Simulation summary

crystal  symmetry  system  functional  conduction-band effective mass [mₑ]
MgCd₂Zn₃O₆  Cm  under biaxial strain of +3.6% in the (100) plane  DFT-LDA  0.10